[DFT-HSE06] Nd8V7SiO32 in Pmm2, no. 25 (remark: 4f levels left out): calculated bandgap energy = 1.02 eV
[r2SCANh] BiTa3O9 in P21/m, no. 11: calculated bandgap energy = 4.16 eV
[DFT-HSE06] Cu2Ga2Al4TeS9 in P1, no. 1: calculated bandgap energy = 2.72 eV
[DFT-HSE06] PmCd2F7 in P63/mmc (remark: 4f levels left out): calculated bandgap energy = 5.81 eV
[r2SCAN+rVV10] Pb2MgWO6 in Pnma: calculated bandgap energy = 2.71 eV
[DFT-r2SCAN] LaReBeB3 in Pbam, no. 55: calculated bandgap energy = 0.00 eV
[r2SCAN+rVV10] Ti13Se10S16 in P-3m1, no. 164: calculated bandgap energy = 0.00 eV
[DFT-r2SCAN] diantimony trioxide in P21/m, no. 11: calculated bandgap energy = 3.21 eV [measured: Sb2O3 (senarmontite, Fd-3m): band gap 4.2 eV]
[DFT-PBEsol] Mg12Hf11CrB47C in Cm, no. 8: calculated bandgap energy = 0.00 eV
[DFT-HSE06] HfV(PO4)3 in R-3, no. 148: calculated bandgap energy = 2.88 eV
[G0W0 with spin-orbit coupling] Zn(OH)Cl in P63mc, no. 186: calculated bandgap energy = 5.49 eV
[DFT-HSE06] orthorhombic La2TiO5: calculated bandgap energy = 5.12 eV